Calculated properties

formula & space group & case & functional & remark & result \\
\hline
CaZn$_2$Al$_2$ & P4/mmm, #123 & - & HSE06 & - & volume 20 Å3/atom \\
ScGa$_2$Al$_3$ & P$\bar{4}$m2, #115 & - & r2SCAN & - & density 4.078 g/cm3; avg. NN distance r$_{NN}$ 2.615 Å; a 4.066 Å; cell length c 6.537 Å; average Sc-site bond length (12 nearest neighbors) 2.862 Å \\
CuZn$_3$Te$_4$ & P$\bar{4}$3m, #215 & - & SCAN+rVV10 & - & density of states within about 0.4 eV of the Fermi energy 0.414 states/eV per atom \\
PtZrSe$_3$Te & P3m1, #156 & on the lattice of HfZrSe3Te & r2SCAN+rVV10 & - & density of states within about 0.2 eV of the Fermi energy 0.125 states/eV per atom \\
LiGaSe$_2$ & P$\bar{4}$m2, #115 & - & BEEF-vdW & - & conduction-band effective mass 0.17 m_e \\
Sr$_2$CuO$_3$ & Immm, #71 & -1% uniaxial strain along [001] & PBEsol & without LO-TO splitting & highest optical phonon frequency at Γ 514 cm-1 \\
AgAlTe$_2$ & Pmn2$_1$, #31 & +0.8% biaxial strain in the (100) plane & LDA & - & density of states within about 0.2 eV of the Fermi energy 0.030 states/eV per atom; ΔE vs. the undeformed cell 0.855 meV/atom; mean biaxial stress (tension positive) 0.597 GPa \\
ZrTa2C & Cmmm & +1% biaxial strain in the (001) plane & optPBE-vdW & - & volume 17 Å3/atom \\
TiW$_5$ & P$\bar{3}$m1, #164 & - & LDA & - & formation energy -0.1 eV per atom \\
Mo$_3$As & Pm$\bar{3}$n, #223 & - & HISS & - & minimum optical phonon frequency ω$_{min}$ at the Γ point (imaginary modes negative) 111.0 cm-1 \\
Nb$_{10}$CoRh & C2/m, #12 & -1.5% biaxial strain in the (100) plane & r2SCAN & - & volume 17 Å3/atom \\
Co4Zn & I4/m & at 8 GPa & LDA & - & magnetization M 1.1 μ_B/atom \\
TiIr$_4$Al$_5$ & P4/mmm, #123 & - & r2SCAN & - & volume 14 Å3/atom \\
AlGa$_3$N$_3$As & Cm, #8 & - & PBEsol & - & density of states within about 0.2 eV of the Fermi energy 0.083 states/eV per atom \\
CsKWO$_2$F$_4$ & Cm, #8 & -1.5% biaxial strain in the (001) plane & HSE06 & - & calculated energy band gap 4.5 eV \\
Cr$_2$O & P$\bar{3}$m1, #164 & on the lattice of V2O & SevenNet-l3i5 (machine-learned potential) & doubtful: it relaxed to a cell whose proportions differ from the given one's by over 8%; without LO-TO splitting & highest optical phonon frequency at Γ 332 cm-1 \\
AlGe$_2$Sb & I$\bar{4}$2d, #122 & +1.6% biaxial strain in the (001) plane & CHGNet 0.3.0 (machine-learned potential) & doubtful: it relaxed to a cell whose proportions differ from the given one's by over 8%; without LO-TO splitting & highest optical phonon frequency at Γ 302 cm-1 \\
Ti$_2$Si$_3$ & Fdd2, #43 & - & r2SCAN & - & density 4.254 g/cm3; avg. NN distance r$_{NN}$ 2.496 Å; a 8.504 Å; b lattice parameter 12.64 Å; cell length c 5.228 Å; average Ti-site bond length (9 nearest neighbors) 2.687 Å \\
CaAuF5 & P-1 & +1% biaxial strain in the (001) plane, other dimensions held & vdW-DF-cx & - & calculated energy band gap 2.4 eV \\
Eu1 I1 O4 Sb2 & P4/mmm, #123 & - & PBEsol & - & a 3.832 Å; cell length c 9.361 Å; density 7.085 g/cm3; avg. NN distance r$_{NN}$ 2.361 Å \\
Sr$_2$LuWO$_6$ & C2/m, #12 & - & r2SCAN+D3(BJ) & - & formation energy -3.2 eV per atom \\
ScZnIn2 & P4/mmm & - & PET-OMAD-S (machine-learned potential) & - & formation energy -0.4 eV per atom \\
Zn$_6$TiO$_8$ & Fm$\bar{3}$m, #225 & - & LDA+U & - & stiffness matrix element C44 80.86 GPa; ν$_{VRH}$ 0.326; longitudinal wave speed c$_L$ in a polycrystal 6.523 km/s; v$_t$ (polycrystal) 3.317 km/s; Debye characteristic temperature from elastic data 514.0 K \\
RbPbIrH$_6$ & P3m1, #156 & - & r2SCAN & - & minimum optical phonon frequency ω$_{min}$ at the Γ point (imaginary modes negative) 58.14 cm-1; ε$_∞$ (isotropic average) 4.683; n$_∞$ (orientational average) 2.164; optical birefringence (extraordinary minus ordinary) -0.499 \\